Task: estimate the HSEsol result for an orthorhombic MgFeF4(100) slab (space group Cmmm) (10.0 Å slab).
Answer: electron affinity 3.75 eV

Task: estimate the optB88-vdW result for V_H (q = 0) in tetragonal LuH2 (lutetium dihydride) (space group I4/mmm) (-2% biaxial (001) strain, 24-atom supercell, H-rich conditions) (remark: doubtful: it includes the strain energy of another functional's geometry).
Answer: formation energy 1.46 eV

Task: estimate the PET-OMAD-S (machine-learned potential) result for hexagonal CsMgCl3 (cesium magnesium chloride) (space group P6_3/mmc).
Answer: volume 27.6 Å³/atom

Q: What does PBE+D3(BJ) give for Se_i (q = 0) in trigonal Al4SeS3 (space group P3m1) (32-atom cell, chemical potentials of the pure elements)?
A: The formation energy is -0.22 eV.

Q: What does r²SCAN give for SnSiO4 (space group Cmmm)?
A: The calculated smallest direct gap is 2.986 eV.

Task: estimate the GGA-PBEsol result for a nanosheet of trigonal CrSeTe (space group P3m1) (1 monolayer).
Answer: net magnetic moment 0.79 μB/atom

Task: estimate the DFT-LDA result for hexagonal SnGe (space group P6_3mc).
Answer: lattice constant a 4.270 Å, lattice constant c 7.030 Å, density 5.726 g/cm³, mean distance to the nearest neighbour 2.618 Å and shortest distance between two atoms other than H 2.618 Å

Task: estimate the PBEsol+D3(BJ) result for triclinic SnSiGeO6 (space group P1).
Answer: calculated widest gap near the Fermi level 2.966 eV and calculated gap between filled and empty levels 2.966 eV

Task: estimate the HSE06@PBE result for Si_B in a sheet of BN (boron nitride) (sublattice concentration 1/16) (remark: doubtful).
Answer: calculated widest gap near the Fermi level 2.692 eV

Q: What does revPBE give for a sheet of TaNbW2S8?
A: The density of states within about 0.4 eV of the Fermi level is 0.418 states/eV per atom and the energy of mixing from NbWS4 and TaWS4 as such sheets is -0.464 meV/atom.

Q: What does GGA-PBE give for orthorhombic WIrO4 (space group Cmmm)?
A: The density of states within about 0.2 eV of the Fermi level is 0.273 states/eV per atom.

Task: estimate the PET-OMat-S (machine-learned potential) result for GeSi5P7N (space group Pm).
Answer: volume 21.3 Å³/atom